r²SCAN gives cubic GeTiO3 a ΔHf of -2.10 eV per atom.
LDA predicts that ordered Sn0.5Ge2.5C [#156] (remark: doubtful: it includes the strain energy of another functional's geometry) has a ΔHf of 0.54 eV per atom.
PBE+U predicts that Ca2GaVO6 [#225] has a ΔHf of -2.74 eV per atom.
PET-OMat-S (machine-learned potential) predicts that ordered Ge0.2Si0.8C [#160] has a ΔHf of -0.12 eV per atom.
PBE+D3(BJ) predicts that Y5AsSe3Te3 [#156] has a ΔHf of -1.07 eV per atom.
PET-OMat-S (machine-learned potential) gives Nb6PtAl [#200] a ΔHf of -0.31 eV per atom.
LAK gives Ge7Se6Te [C2/m] a ΔHf of -0.01 eV per atom.
PBE predicts that ordered Sr0.5Ca0.5TiO3 [#121] (remark: doubtful: it includes the strain energy of another functional's geometry) has a ΔHf of -3.10 eV per atom.